First-principles data

Compound & Symmetry & Case & Method & Remark & Harmonic wavenumber [cm-1] & Harmonic wavenumber (³⁰Si in place of ²⁸Si at a Si 1.58 Å from the defect's F) [cm-1] \\
\hline
alpha-quartz SiO2 & P3221 & F on O's site next to Sn on Si's site, charge 0, C1 symmetry, local vibrational mode: the only one, mainly a stretch of Si-F, in a phonon gap & r2SCAN & its lab check passed, but had no case like this & 931 & 918 \\